DFT results

Q: What does DFT (PBEsol) give for Ge3TiO8 (space group P2/m)?
A: The directional harmonic mean hole mass ⟨1/m_h*⟩⁻¹ is 1.464 m_0.

Task: estimate the DFT-LDA result for Ag2 Nb1 O6 Ta1 (space group R-3, No. 148).
Answer: directional harmonic mean hole mass ⟨1/m_h*⟩⁻¹ 1.689 m_0

Task: estimate the DFT (PBE) result for Al2 As5 Ga2 In1 (space group Cm, No. 8) (under uniaxial strain of +2% in the [010] direction).
Answer: directional harmonic mean hole mass ⟨1/m_h*⟩⁻¹ 0.094 m_0, energy difference ΔE with respect to the unstrained lattice 2.785 meV/atom and uniaxial stress (+ tensile, − compressive) 1.817 GPa

Task: estimate the DFT-LDA result for Ge1 Os4 Si3 (space group R3, No. 146) (+3% equibiaxial strain in (11-20), other strain components zero) (remark: doubtful: the gap is so narrow that the bands may be inverted).
Answer: directional harmonic mean hole mass ⟨1/m_h*⟩⁻¹ 0.715 m_0

Q: What does DFT-LDA give for a sheet of CaCl2 (calcium chloride) (uniaxially strained in-plane by +3%, normal to a shortest lattice vector, remaining dimensions unchanged) (remark: doubtful)?
A: The directional harmonic mean hole mass ⟨1/m_h*⟩⁻¹ is 3.118 m_0.

Task: estimate the r2SCAN+rVV10 result for LuTaO4 (space group P21/c) (remark: doubtful).
Answer: directional harmonic mean hole mass ⟨1/m_h*⟩⁻¹ 2.734 m_0

Task: estimate the DFT (PBE) result for Li2 Nb1 O6 Ta1 (space group R-3, No. 148) (under uniaxial strain of +1.5% in the [1-100] direction) (remark: doubtful).
Answer: directional harmonic mean hole mass ⟨1/m_h*⟩⁻¹ 1.884 m_0

Q: What does r2SCAN+rVV10 give for Al2 As1 Sb1 (space group R3m, No. 160)?
A: The directional harmonic mean hole mass ⟨1/m_h*⟩⁻¹ is 0.224 m_0.

Task: estimate the r2SCAN meta-GGA result for Y2Sc5AlN8 (space group C222).
Answer: directional harmonic mean hole mass ⟨1/m_h*⟩⁻¹ 0.359 m_0

Q: What does r2SCAN+rVV10 give for Mo1 Se1 Te1 (space group P-6m2, No. 187)?
A: The directional harmonic mean hole mass ⟨1/m_h*⟩⁻¹ is 0.958 m_0.

Task: estimate the DFT (PBEsol) result for Al4 As1 P3 (space group Cm, No. 8).
Answer: directional harmonic mean hole mass ⟨1/m_h*⟩⁻¹ 0.316 m_0

Q: What does DFT-LDA give for PdBr2 (palladium(II) bromide) (space group C2/c, No. 15) (shear strain of +3.6% between the [001] and [010] directions)?
A: The directional harmonic mean hole mass ⟨1/m_h*⟩⁻¹ is 1.355 m_0, the energy difference ΔE with respect to the unstrained lattice is 0.496 meV/atom and the shearing stress is 0.176 GPa.

Task: estimate the DFT-LDA result for a sheet of Hf2 S2 Se4 Zr1 (uniaxially strained in-plane by +0.75%, normal to a shortest lattice vector).
Answer: directional harmonic mean hole mass ⟨1/m_h*⟩⁻¹ 0.193 m_0

Task: estimate the r2SCAN+rVV10 result for Be3 Mg1 O4 (space group I-42m, No. 121) (remark: doubtful).
Answer: directional harmonic mean hole mass ⟨1/m_h*⟩⁻¹ 1.120 m_0

Q: What does DFT-LDA give for WSeS (tungsten sulfoselenide) (space group P-6m2, No. 187) (+2.4% equibiaxial strain in (0001), other strain components zero)?
A: The directional harmonic mean hole mass ⟨1/m_h*⟩⁻¹ is 0.677 m_0.

Q: What does RPBE give for TiSiC2 (space group P63mc)?
A: The directional harmonic mean hole mass ⟨1/m_h*⟩⁻¹ is 0.689 m_0.

Task: estimate the DFT (PBEsol) result for O3 Pb1 Sn1 (space group Amm2, No. 38) ((001) plane strained biaxially by -3.6%).
Answer: directional harmonic mean hole mass ⟨1/m_h*⟩⁻¹ 0.720 m_0, energy difference ΔE with respect to the unstrained lattice 34.27 meV/atom and average in-plane stress (tensile positive) -11.35 GPa

Q: What does DFT (PBEsol) give for O6 Pb1 Sn1 Ti1 Zr1 (space group Imm2, No. 44) ((001) plane strained biaxially by -1.2%)?
A: The directional harmonic mean hole mass ⟨1/m_h*⟩⁻¹ is 0.535 m_0, the energy difference ΔE with respect to the unstrained lattice is 1.893 meV/atom and the average in-plane stress (tensile positive) is -1.697 GPa.

Q: What does GLLB-SC give for rhombohedral barium titanate (space group R3m, No. 160) (under uniaxial strain of +0.8% in the [0001] direction) (remark: doubtful)?
A: The directional harmonic mean hole mass ⟨1/m_h*⟩⁻¹ is 1.523 m_0.

Q: What does r2SCAN meta-GGA give for Lu1 O7 Si2 Y1 (space group C2/c, No. 15)?
A: The directional harmonic mean hole mass ⟨1/m_h*⟩⁻¹ is 2.562 m_0 and the energy relative to the C2 ordering is 1.894 meV/atom.

Task: estimate the GLLB-SC result for PbSnO2 (space group P4mm) (-1% uniaxial strain along [001]).
Answer: directional harmonic mean hole mass ⟨1/m_h*⟩⁻¹ 2.752 m_0

Task: estimate the rSCAN result for Al1 B1 N2 (space group R3m, No. 160) (remark: doubtful).
Answer: directional harmonic mean hole mass ⟨1/m_h*⟩⁻¹ 0.665 m_0

Task: estimate the WC result for Lu1 Na1 O6 Ti2 (space group Amm2, No. 38).
Answer: directional harmonic mean hole mass ⟨1/m_h*⟩⁻¹ 1.436 m_0

Task: estimate the DFT (PBE) result for AgPO3 (silver metaphosphate) (space group R3m, No. 160).
Answer: directional harmonic mean hole mass ⟨1/m_h*⟩⁻¹ 3.047 m_0

Q: What does GLLB-SC give for Al3 As2 Ga1 P2 (space group Pm, No. 6) (under uniaxial strain of +2.4% in the [001] direction)?
A: The directional harmonic mean hole mass ⟨1/m_h*⟩⁻¹ is 0.300 m_0.

Q: What does DFT (PBE) give for a sheet of HfZrSe4 (+2% biaxial strain in its plane)?
A: The directional harmonic mean hole mass ⟨1/m_h*⟩⁻¹ is 0.182 m_0.

Task: estimate the PBE+D3(BJ) result for orthorhombic silicon disulfide (space group Ibam, No. 72) (under an applied pressure of 8 GPa).
Answer: directional harmonic mean hole mass ⟨1/m_h*⟩⁻¹ 0.836 m_0

Task: estimate the DFT (PBEsol) result for Cu4Cl3Br (space group P3m1).
Answer: directional harmonic mean hole mass ⟨1/m_h*⟩⁻¹ 0.644 m_0

Q: What does DFT (PBEsol) give for Hf2Zr3O10 (space group R-3m) (+3% biaxial strain in the (0001) plane, other dimensions held)?
A: The directional harmonic mean hole mass ⟨1/m_h*⟩⁻¹ is 0.714 m_0, the energy difference ΔE with respect to the unstrained lattice is 30.65 meV/atom and the average in-plane stress (tensile positive) is 14.68 GPa.

Task: estimate the optB88-vdW result for BaSrTi2O6 (BST50) (space group R3m, No. 160) ((0001) plane strained biaxially by -2.4%) (remark: doubtful).
Answer: directional harmonic mean hole mass ⟨1/m_h*⟩⁻¹ 1.274 m_0

Task: estimate the vdW-DF-cx result for Hf1 O6 Pb1 Sn1 Sr1 (space group Pmmm, No. 47) (remark: doubtful).
Answer: directional harmonic mean hole mass ⟨1/m_h*⟩⁻¹ 1.524 m_0

Q: What does DFT (PBEsol) give for Ga1 K1 Se2 (space group I-42d, No. 122)?
A: The directional harmonic mean hole mass ⟨1/m_h*⟩⁻¹ is 0.524 m_0, the elastic stiffness constant C11 is 63.28 GPa, the elastic stiffness constant C12 is 23.36 GPa, the elastic stiffness constant C13 is 18.70 GPa and the elastic stiffness constant C33 is 22.26 GPa.